First-principles data

When Hf(OMe)4 adsorbed on α-cristobalite SiO2(101) with 2.4 OSiMe3 and 2.4 OH per nm² (non-dissociative adsorption, θ = 0.61 nm⁻²) is calculated with r2SCAN+rVV10 (remark: not checked against measurements; one of several forms of this termination; counts from the monomer, though the vapour can be largely dimers), the adsorption energy (negative if bound) is -0.95 eV.